At the optB88-vdW//rev-vdW-DF2 level, CH3CCH* → CH3CC* + H*, Al/Cu-terminated η2-CuAl(001), axes b < c < a (remark: not checked against measurements) shows a reaction energy E_rxn, non-interacting separate adsorbates of 0.75 eV.
At the LAK ΔSCF on r2SCAN geometries level, an In atom (with a share of the trapped electrons; neighbours O at 2.12, 2.15 and 2.22 Å; nearest metal In at 2.82 Å; 1.8 Å from the defect) at an O vacancy with one H 2.6 Å away (charge -1; as H on metal; the missing O was bonded to 4 In; the metals nearest to the vacant site are In at 1.8 Å, In at 2.1 Å, In at 2.3 Å, In at 3.0 Å and In at 3.9 Å) in amorphous In2O3 (a-In2O3) (remark: not checked against measurements; a learned potential made the glass; it may ionize in a larger cell; metals trap two of the electrons, and in HSE06 such forms are almost never as stable as charge +1; without the cell's charged background, about 0.2 eV higher per unit of positive charge) shows an In 3d core-level shift (CLS) from the mean In binding energy in the pristine film of -0.23 eV.
At the transition-state theory on PBEsol level, an isolated Cu adatom at the A step of stepped Ti(0001) (square microfacet) (remark: the same calculation in r2SCAN+rVV10 missed its lab check on barriers; the program warned about an electronic state) shows a rate constant k(25 °C) per path for hops along the step's lower edge of 1.7e+07 s⁻¹, a rate constant k(100 °C) per path for hops along the step's lower edge of 1.9e+08 s⁻¹, a rate constant k(250 °C) per path for hops along the step's lower edge of 3e+09 s⁻¹ and a rate constant k(400 °C) per path for hops along the step's lower edge of 1.4e+10 s⁻¹.
According to r2SCAN, an interstitial K atom (K_{i}) in Si2CN4 (silicon carbodiimide nitride) (space group Aea2) (remark: this charge state isn't settled) has a Bader charge of the K atom in charge state -1 of 0.84 e and a Bader charge of the K atom in charge state -3 of 0.82 e.
According to r2SCAN+rVV10//rev-vdW-DF2, oxygen-assisted activation HCl* + O* → OH* + Cl* on Ru(0001) precovered with 9.8 O per nm² (simulation cell of 1.02 nm² in the surface plane) (remark: not checked against measurements) has a reaction energy E_rxn, non-interacting separate adsorbates of -0.88 eV.
At the ωB97X-D3(BJ) level, the gas-phase reaction Nb(CH3O)F4 + CH3OH → Nb(CH3O)2F3 + HF shows a length of the first reactant's niobium–fluorine bond undergoing reaction of 1.89 Å, a MBO of the reacting Nb–F bond in reactant 1 of 0.88, a Hirshfeld stockholder charge of the first reactant's niobium atom of 1.10 e, a length of the reacting H–O bond in the second reactant of 0.96 Å and a Mayer bond order of the second reactant's reacting hydrogen–oxygen bond of 0.98.
At the rev-vdW-DF2 level, CH3CHCHC(CH3)O* → CH3CCHC(CH3)O* + H* on Al/Ru-terminated RuAl(110) (remark: not checked against measurements) shows a reaction energy E_rxn, non-interacting separate adsorbates of 0.03 eV.
At the PBEsol ΔSCF on r2SCAN+rVV10 geometries level, an N atom (bonded to 3 C, and to Co of the surface) of intact adsorbed NEt3 on bare Co(0001) surface (adsorption density 1.19 nm⁻²) (remark: its lab check passed, but had no case like this; the hole is probably overscreened in this small cell) shows an E_B(N 1s) (E_F = 0, calibrated to one experimental line) of 399.73 eV.
According to harmonic transition-state theory on optB88-vdW//rev-vdW-DF2, the reaction H2* → 2 H* on Si-terminated TaSi2(10-12) precovered with 5.2 Cl per nm² (1.53 nm² cell) (remark: the same calculation in rev-vdW-DF2 missed its lab check on clean surfaces' barriers) has a log10(k_f/s⁻¹) at 200 °C of 7.2, a log10(k_f/s⁻¹) at 300 °C of 7.6, a log10(k_f/s⁻¹) at 400 °C of 7.9, a lg(k_rev/s⁻¹) at 300 °C, site-normalised, unit coverages of 6.9 and a log10 of the reactive sticking probability at 300 °C, assuming no blocking by the layer of -3.7.
According to r2SCAN molecular dynamics, the recoil ejection of HfCl from the surface of hydroxylated monoclinic HfO2(001), with 7.6 bridging OH per nm², then modified (OH replaced by Cl: 5.7 per nm²) (one trajectory at a recoil energy of 13.77 eV, collective outward-normal kick to HfCl including bridging ligands, 4 Hf-O, 1 Hf-Cl and 1 Cl-Hf surface bonds, Hf 2.52 Å below the highest atom, 1.06 nm² cell, 0 K, departing species defined as the kicked atoms and any ligands hanging on them, excluding any that split off) (remark: may be off, as the trajectory didn't conserve energy well) has a F_restore on the departing fragment, t = 247.3 fs of 2.01 eV/Å, a F_restore on the departing fragment, t = 414.84 fs of -0.84 eV/Å and a F_restore on the departing fragment, t = 575.34 fs of -0.06 eV/Å.
According to RPBE//rev-vdW-DF2, the reaction MoBr4* + Al* → MoBr3* + AlBr* on Mo(110) precovered with 14.3 Al per nm² (1.12 nm² cell) (remark: it may split as it lands) has an activation barrier with respect to the separately adsorbed reactants of 0.31 eV.
At the PBEsol level, the band of the O-H stretch of weakly hydrogen-bonded OH bonded to Si (the higher in wavenumber of 2 such; one mode per cell) at the reacting site before the step O-Hf(C5H5)2Cl* + H2O → O-Hf(C5H5)2(OH)* + HCl (earlier: HfCp2Cl2 binds at O-H and loses Cl as HCl) on α-cristobalite SiO2(101) slab bearing 4.9 single silanols (≡Si-OH) per square nanometer of surface (lateral cell size 1.6 nm²) (remark: such values missed their lab check in r2SCAN+rVV10) shows a harmonic frequency of 3591 1/cm.
According to r2SCAN+rVV10, polar orthorhombic (Pca21) ZrO2 with In on 6.25% of the cation sites and compensating vacancies on 1.56% of the O sites ((111) film at +2% biaxial strain, one quasi-random Zr30In2O63 cell, uniform polarization reversal through the tetragonal structure) has a mean anion shift relative to the cation sublattice of 0.497 Å and a Z* of an anion averaged over its travel of -1.96 e.
According to r2SCAN+rVV10, the band of the C-C stretch of CH bonded to two C and Cu (mixed with the C-C stretch of CH bonded to two C; the lower in wavenumber of 2 such; one mode per cell) at the reacting site after the step RuCp2 → Ru(C5H5)* + C5H5* on bare Cu(111) (0.9 nm² cell) (remark: the product may have lower forms) has a mean bond length ⟨r⟩ of the stretching bonds of 1.428 Å, a longitudinal interatomic force constant (Cartesian IFC) of the bond of 26.1 eV/Å² and a fraction of the band's vibrational character from the assigned motion of 37 %.
At the HSE06 level, an Y dopant on a Ge site adjacent to a Si dopant on a Ge site (Y_{Ge}–Si_{Ge}) in α-quartz germanium(IV) oxide (space group P3_121) (charge 0, spin 1/2, about C1 symmetry, nucleus: Ge with 4 O at 1.70 to 1.77 Å, 4.04 Å from the atom with the most spin) (remark: a lower, rearranged state exists; the isotropic part lacks core polarization) shows an isotropic component of the germanium-73 hyperfine tensor of 1.22 MHz and an anisotropic ⁷³Ge hyperfine coupling constant b (A∥ = a + 2b) of -0.07 MHz.
According to HSE06, a Hf dopant on a Si site adjacent to a Hf dopant on a Si site (Hf_{Si}–Hf_{Si}) in beta-trisilicon tetranitride (charge -1, spin 1/2, about C1 symmetry, nucleus: Si with 4 N at 1.64 to 1.74 Å, 3.1 Å from the atom with the most spin) has an atomic spin population (Voronoi partitioning) of 0.014 electrons, a s-orbital spin population in the atom's PAW sphere of 0.007 electrons, a net p-electron spin within the atom's projector augmented-wave sphere of 0.008 electrons and a d-orbital spin population in the atom's PAW sphere of 0.001 electrons.
At the rev-vdW-DF2 level, Al-terminated NiAl(100) with one Ni atom 4.3 Å below the surface replaced by Ga (remark: run without spin, though it may be magnetic) shows a height of Ga relative to the top atomic plane of the clean surface of -4.17 Å, a distance of Ga from the ideal lattice position of 0.13 Å, a distance from the gallium atom to its nearest aluminum neighbor of 2.62 Å, a distance from the gallium atom to its nearest nickel neighbor of 2.63 Å, a Bader effective charge of Ga of -1.00 e and a maximum host-atom displacement of 0.26 Å.
According to r2SCAN + harmonic transition-state theory, an unbroken Si-N bond near the Si3N4-on-Si(001) interface (1.8 Å into the amorphous Si3N4 from interface 1, total charge 0, reaction: among the atoms of Si-N + H2, a step that breaks H-H and forms Si-H, Si-H and N-H) (remark: one path at one site in one model; a more direct path may be much lower; only H's modes are counted; no tunnelling; not checked against measurements) has a H/D KIE for the forward step at 125 °C of 2.4, a H/D KIE for the forward step at 400 °C of 2.2, a ratio of reverse rate constants for H and D, k_r(H)/k_r(D), at 125 °C of 6.5 and a ratio of reverse rate constants for H and D, k_r(H)/k_r(D), at 400 °C of 3.0.
According to PBEsol, the band of the O-H stretch of weakly hydrogen-bonded OH bonded to Ga (one mode per cell) at the reacting site after the step H2O(g) → OH* + H* (at two bonded surface atoms (bare Ga and bare N)) on clean (10-10)-oriented GaN (lateral cell size 1.3 nm²) (remark: the product may have lower forms) has a mean bond length ⟨r⟩ of the stretching bonds of 0.978 Å.
According to RPBE, Al-terminated θ-CuAl2(001)/TiN(001) coincidence interface with Mg on the Al site (one solute per 0.72 nm² of interface, lattice-matched at 1:4 surface cells with a 0° twist, mismatch strain of 0.3% and 0.3% taken up by TiN) (remark: the same calculation in r2SCAN missed its lab check; an idealized interface, with no sites tried inside the TiN) has an effect of solute on work of separation, per solute atom, Rice-Wang (positive = cohesion-enhancing, negative = embrittling), CuAl2-side fracture surface carrying the solute of -0.24 eV.
At the PBEsol on r2SCAN geometries level, a Pt substitutional (Pt_{Zr}) in Zr (zirconium) (space group P6_3/mmc) (remark: not checked against measurements) shows a heat of solution of Pt from bulk platinum of -1.26 eV.
At the r2SCAN level, a Zn atom (bonded to 4 O; to 5 O without the defect; 3.29 Å from the defect) at an O vacancy holding two H (charge 0; as two H on metals; the missing O was bonded to 1 In and 3 Zn; nearest metals Zn at 1.9 Å, Zn at 2.0 Å, In at 2.1 Å, Zn at 2.7 Å and Zn at 2.9 Å) in amorphous In-Zn oxide (In:Zn = 1:2) (remark: not checked against measurements; a learned potential made the glass; with the core hole its sign may differ) shows a Zn 1s XPS binding energy shift (initial-state approximation) referenced to the mean of all Zn sites in the defect-free film of 0.06 eV and an initial-state Zn 1s core-level shift (CLS) from the same atom's binding energy in the pristine structure of -0.02 eV.
At the r2SCAN+rVV10 level, a single Rh adatom on Ag(100) (remark: this method missed its lab check on barriers) shows an adatom migration barrier for hopping in the most favourable direction of 0.894 eV and an activation barrier for atomic exchange between the adatom and the surface layer of 0.515 eV.
At the r2SCAN level, GaN (P63mc) with Hf on 2.78% of the Ga sites (1.2×10²¹ cm⁻³) (periodic array of neutral dopants, at the undoped r2SCAN lattice, no spin-orbit coupling) (remark: not checked against measurements) shows an electron–dopant coupling strength (RMS matrix element × cell volume, Δk = 0.61 Å⁻¹, 1.21 eV from the CB edge) of 15 eV Å³.